Computed values

## Cr2AlNbSe6 (R3), -0.75% biaxial strain in the (0001) plane
DFT-PBE results
DOS near E_F (about ±0.2 eV): 0.323 states/eV per atom
electron spin polarization in an energy window around E_F: -53.29 %
largest single-site spin moment (m_max): 3.068 Bohr magnetons

## Hf2TiGeO8 (P2, monoclinic)
DFT-PBEsol results
theoretical band gap: 3.05 eV

## KGdF4 (Pnma, orthorhombic)
PBE+U results
V/N: 15.0 A^3/atom

## Ta2PSbS2 (Cm, monoclinic)
AM05 results
minimum optical phonon frequency ω_min at the Γ point (imaginary modes negative): 63.30 cm⁻¹

## ScYAlN3 (P3m1, trigonal)
MACE-MPA-0+D3(BJ) (machine-learned potential) results
second-order elastic constant C44: 126.9 GPa
ν_H: 0.240
polycrystalline P-wave velocity: 8.440 km s⁻¹
polycrystalline shear wave velocity: 4.937 km s⁻¹
elastic Debye temperature θ_D: 727.5 K

## Ga3Al3P5As (P3m1, trigonal), on the lattice of In3Al3P5As
DFT-HSE06 results
theoretical min. direct gap: 1.640 eV

## K4TiSe4 (P-43m, cubic)
DFT-HSE06 results
theoretical min. direct gap: 3.249 eV

## tungsten(IV) telluride, 2D form
DFT-PBE results
electron affinity χ: 3.62 eV

## Ca2Bi2O5 (P21/c)
DFT-PBEsol results
electron band mass: 0.79 m₀

## Ge3Sn2SiN8 (Pm, monoclinic), +1% uniaxial strain along [100]
PBEsol+D3(BJ) results
electron band mass: 0.24 m₀

## potassium metaniobate (Amm2, orthorhombic), started as Amm2
DFT-PBE results
lattice parameter a: 3.983 Å
b-axis length: 5.789 Å
cell length c: 5.823 Å
volumetric mass density: 4.452 g/cm3
average nearest-neighbor distance: 2.077 Å
minimum Nb–neighbor distance d_min: 1.872 Å
experimental value: a = 4.007 Å (perovskite, on the paper's own axes), density 4630 kg/m³ (single crystal)

## GaAlPSb (P3m1)
DFT-PBEsol results
remark: without LO-TO splitting
highest-frequency Γ mode without LO–TO splitting: 416 cm⁻¹

## PtNi3Ge2Si2 (Pm, monoclinic)
DFT-PBE results
shortest Pt–neighbor distance in the first coordination shell: 2.373 Å
longest center-to-vertex distance in the Pt coordination polyhedron: 2.919 Å

## Li2RhAl (F-43m, cubic)
DFT-PBE results
DOS near E_F (about ±0.2 eV): 0.332 states/eV per atom
Fermi-surface average of v_F: 7.825 10⁵ m/s

## Sr2InPO6 (Fm-3m)
PBE+D2 results
V/N: 11.7 A^3/atom

## Hf2SnS5Se, 2D form
DFT-HSE06 results
theoretical min. direct gap: 2.117 eV

## Cu4CoPtNi2 (P4/mmm, tetragonal)
DFT-PBE results
theoretical band gap: 0.00 eV

## CsCl-type potassium bromide
DFT-PBEsol results
hole eff. mass (directional harmonic avg.): 1.021 m₀
Voigt–Reuss–Hill shear modulus: 9.74 GPa
aggregate Young's modulus Y (VRH): 24.89 GPa
second-order elastic constant C11: 44.57 GPa
second-order elastic constant C12: 5.74 GPa
experimental value: KBr (Fm-3m): shear modulus 7.9 GPa, Young's modulus 27 GPa

## Ti3Cu2Al2 (I4mm, tetragonal), -4.5% biaxial strain in the (001) plane
DFT-r2SCAN results
V/N: 14.2 A^3/atom

## NiAg (R-3m, rhombohedral)
DFT-PBE results
remark: doubtful
electron spin polarization in an energy window around E_F: -58.70 %

## AuHO (Aem2, orthorhombic), -1.6% biaxial strain in the (100) plane
PBE+D3(BJ) results
remark: doubtful: the gap is so narrow that the bands may be inverted
hole eff. mass (directional harmonic avg.): 0.464 m₀

## Ti2N2O (Cmc2_1, orthorhombic)
vdW-DF results
V/N: 17.0 A^3/atom

## LiYTa (P6_3/mmc, hexagonal)
PET-OMat-S (machine-learned potential) results
V/N: 20.9 A^3/atom

## HfWTi2O8 (C222, orthorhombic), +1% biaxial strain in the (001) plane
DFT-PBEsol results
longest center-to-vertex distance in the Ti coordination polyhedron: 2.038 Å
ε_⊥ (normal to the (001) plane): -1.233 %